Simulation summary

When phosphorus replacing oxygen in a sheet of tungsten dioxide (WO₂) (12.5% P) is calculated with DFT (r2SCAN), the height between the outermost atoms is 2.927 Å, the mean distance from the doped site to its 3 nearest neighbours is 2.412 Å and the change in area per atom is 4.442 %.
When a neutral La vacancy (site 1 of 3) in La4Se3O4 (Amm2) (33-atom cell, from the pure elements) is calculated with MACE-MPA-0+D3(BJ) (machine-learned potential), the formation energy is 9.0 eV.
When the ordered Ga₀.₂Al₀.₈As (010) surface (Cm, no. 8) (6.0 Å film) is calculated with DFT-PBEsol, the ionization potential is 5.3 eV.
When mercury replacing indium (site 6 of 6) in In₆P₅Sb (Pm, no. 6) (1 in 12) is calculated with PBEsol+D3, the computed gap between filled and empty levels is 0.000 eV.
When a neutral oxygen vacancy (site 1 of 6) in SnSiGeO₆ (P1, no. 1) (27-atom cell, from the pure elements) is calculated with PBE+D3(BJ) (remark: doubtful: it includes the strain energy of another functional's geometry), the formation energy is 3.4 eV.
When a neutral native lithium interstitial in ordered LiTa₀.₅Nb₀.₅O₃ (R3, no. 146) (40-atom cell, from the pure elements) is calculated with DFT-PBE (remark: doubtful: it includes the strain energy of another functional's geometry), the formation energy is -0.3 eV.
When the Ta₅Nb (100) surface (P2/m, no. 10) (8.5 Å film) is calculated with DFT-PBE, the work function is 3.9 eV.
In experiments on bulk CaSb2O6 (layered structure, P-31m), the band gap is 3.6 eV. When the rosiaite-type calcium metaantimonate (112̄0) surface (5.3 Å film) is calculated with HSE06@PBE, the computed band gap is 3.6 eV.
When the LaBiAl₂O₆ (100) surface (I4̄2m, no. 121) (10.7 Å film) is calculated with DFT-PBEsol, the ionization potential is 6.2 eV.
We ran DFT-PBEsol on the (010) surface of TiPtSi (Pnma) (5.7 Å film) (remark: doubtful: it includes the strain energy of another functional's geometry) and found that its surface energy is 2.6 J/m².
We ran DFT-PBEsol on a substitutional silver impurity in hcp magnesium (P6₃/mmc, no. 194) (4.17% Ag) and found that its density of states within about 0.4 eV of the Fermi level is 0.379 states/eV per atom.
When C substituting for As in a sheet of BAs (1 in 16) is calculated with DFT-PBE (remark: doubtful), the net spin moment of the cell is 0.000 μB and the largest spin moment on one atom is 0.000 μB.
We ran PET-MAD-S 1.6 (machine-learned potential) on MgAu2PbSn2 (R3m) and found that its elastic constant C44 is 21.74 GPa.
When the (001) surface of C49 TiSi2 (Cmcm) (7.1 Å film) is calculated with rVV10, the density of states within about 0.2 eV of the Fermi level is 0.450 states/eV per atom.
When phosphorus replacing oxygen (site 1 of 3) in selenium dioxide (SeO₂) (Pmc2₁, no. 26) (1 in 16) is calculated with DFT (LDA), the computed widest gap near the Fermi level is 0.971 eV and the computed gap between filled and empty levels is 0.299 eV.
We ran revPBE+D3(BJ) on N substituting for O (site 4 of 6) in Mg3GaAlO6 (R3m) (1 in 24) and found that its net spin moment of the cell is 1 μB and its largest spin moment on one atom is 0.847 μB.
We ran DFT-PBEsol on HfSnS₄ (Imma, no. 74) and found that its volume is 23 Å³ per atom.
We ran WC on Ba₂CoMnO₅ (P4/mmm, no. 123) and found that its formation energy is -2.2 eV per atom.
We ran HSE06@PBE on the α-magnesium hydride (001) surface (6.0 Å film) and found that its electron affinity is 1.8 eV.
We ran HSEsol on a freestanding sheet of GeSb₂Se₂Te₂ (R3m, no. 160) (1 layer) and found that its computed band gap is 0.9 eV.
We ran DFT-PBE on neutral calcium on the yttrium site in Na₃CaYSe₄ (P4̄3m, no. 215) (36-atom cell, from the pure elements) and found that its formation energy is 1.5 eV.
We ran revTPSS on ordered Al₀.₅In₀.₅N (P4̄m2, no. 115) and found that its energy of mixing from AlN and InN in the F-43m structure is 54.12 meV/atom.
When Y3ScAl2N6 (C2) is calculated with DFT-PBE, the mean electron effective mass is 0.31 electron masses.
We ran DFT-PBEsol on the L12 Ni₃Fe (111) surface (6.1 Å film) and found that its density of states within about 0.2 eV of the Fermi level is 0.945 states/eV per atom, its spin polarisation near the Fermi level is -68.29 % and its largest spin moment on one atom is 2.989 μB.
When a sheet of Fe2SSe is calculated with DFT-PBEsol (remark: doubtful), the lattice constant a is 3.597 Å, the mean distance to the nearest neighbour is 2.182 Å, the height between the outermost atoms is 2.589 Å and the mean distance from Se to its 4 nearest neighbours is 2.291 Å.
We ran DFT-PBE on Hf2ZrCN2 (P-3m1) and found that its volume is 12 Å³ per atom.
We ran DFT-PBEsol on the (11-20) surface of GaAlN2 (R-3m) (4.4 Å film) and found that its surface energy is 2.9 J/m².
We ran hybrid DFT (HSE06) on Bi2FeAlO6 (R3) and found that its computed widest gap near the Fermi level is 2.990 eV, its computed gap between filled and empty levels is 2.990 eV and its largest spin moment on one atom is 4.194 μB.
When KBa3 (Fm-3m) is calculated with LDA (VWN), the density of states within about 0.4 eV of the Fermi level is 1.580 states/eV per atom.
When neutral silicon on the titanium site in Ti₂CoNiSi₈ (Cmmm, no. 65) (24-atom cell) is calculated with DFT (LDA), the density of states within about 0.4 eV of the Fermi level is 0.425 states/eV per atom.
When Nb5CN4 (I4/m) is calculated with DFT-PBE, the density of states within about 0.2 eV of the Fermi level is 0.387 states/eV per atom.
We ran DFT-PBE on the rutile-type zirconia (100) surface (4.9 Å film) and found that its ionization potential is 7.6 eV.